DFT results

Q: What does PBE give for HfTiN2 in P4/mmm?
A: The elastic Debye temperature is 624.1 K.

Q: What does LDA give for HfPtSe4 in C2/m (on the lattice of TiPtSe4)?
A: The density of states within about 0.2 eV of the Fermi level is 0.237 states/eV per atom.

Task: estimate the PET-OMat-S (machine-learned potential) result for TaAlN$_{2}$ in P$\bar{6}$, no. 174.
Answer: elastic constant C44 0.60 GPa

Task: estimate the PBE result for Ag2In in P63/mmc (on the lattice of Cu2In).
Answer: mean distance to the nearest neighbour 2.619 Å and mean distance from the Ag site to its first shell of neighbours 2.838 Å